First-principles data

Calculations on CoRuP4 (P2/m) with r2SCAN yield a ratio of absorption cross-section to particle volume for a small sphere suspended in water at wavelengths of 400 to 700 nm of 4.4 μm²/μm³ and a ratio of absorption cross-section to particle volume for a small sphere suspended in water at wavelengths of 700 to 1350 nm of 1.6 μm²/μm³. Calculations on TaV2Ga2 (P4/mbm) with r2SCAN yield a ratio of absorption cross-section to particle volume for a small sphere suspended in water at wavelengths of 400 to 700 nm of 13 μm²/μm³ and a ratio of absorption cross-section to particle volume for a small sphere suspended in water at wavelengths of 700 to 1350 nm of 4.6 μm²/μm³.